ScZn4As2 in P42/mnm; MACE-MPA-0 (machine-learned potential); lowest optical phonon at the zone centre (negative if imaginary) -94.92 cm⁻¹
Co2Pt2NiAl in C2/m, -1.5% uniaxial strain along [001]; r2SCAN meta-GGA (remark: doubtful: the cells may be in different spin or electronic states, so their differences needn't come from the stated change); net magnetic moment 0.7 μB/atom
C8H12Cl4N4O2V2 in P-1, at 2 GPa; HSE06+D3; calculated band gap 4.0 eV
KBa2O6Br in R-3; WC; mean electron effective mass 0.64 m_e
BiBr3 in P21/c, +1% uniaxial strain along [010]; rev-vdW-DF2; energy relative to the unstrained cell 0.140 meV/atom; uniaxial stress, positive in tension 0.170 GPa
InGaPAs in Pmm2; HSE06 hybrid DFT (remark: doubtful: it includes the strain energy of another functional's geometry); formation energy -0.4 eV/atom
Hf2Au4Cd3 in P-3m1; DFT-LDA; density of states within about 0.2 eV of the Fermi level 0.419 states/eV per atom
HfZrCo2Pt2Zn2 in P-4m2, on the lattice of HfZrCo2Ni2Zn2; PBEsol+DMFT; largest lasting moment of a d shell in the paramagnet 0.472 μB; largest instantaneous moment of a d shell 1.424 μB; mass enhancement of the quasiparticles 1.627
BaMoPO6 in P-31c, on the lattice of BaMoAsO6; r2SCAN meta-GGA; largest spin moment on one atom 0.845 μB
Fe6GaTl in P4/mmm, +1.5% biaxial strain in the (001) plane; CHGNet 0.3.0 (machine-learned potential) (remark: doubtful: it relaxed to a cell whose proportions differ from the given one's by over 8%); energy relative to the unstrained cell 0.905 meV/atom; mean in-plane stress, positive in tension 0.632 GPa
chalcopyrite AgInSe2 in I-42d, +0.5% biaxial strain in the (110) plane; PBE0; calculated smallest direct gap 1.567 eV; vs experimental value: unstrained AgInSe2 (chalcopyrite, I-42d): band gap = 1.24 eV (300 K)
BeZn3Te4 in I-42m; r2SCAN0; calculated smallest direct gap 3.727 eV